{"compound": "Li3V3NbO8", "space_group": "C2/m", "method": "DFT (PBE)", "average DOS within approximately ±0.4 eV of the Fermi level [states/eV per atom]": 0.417, "spin polarization P close to the Fermi level [%]": 14.96, "largest local magnetic moment (spin contribution) [Bohr magnetons]": 1.609}
{"compound": "Ta5C6", "space_group": "P63/mcm", "method": "DFT (PBE)", "remark": "doubtful: the average over energy may be far from the value at the Fermi level itself, and can even change the other way", "average DOS within approximately ±0.4 eV of the Fermi level [states/eV per atom]": 0.318}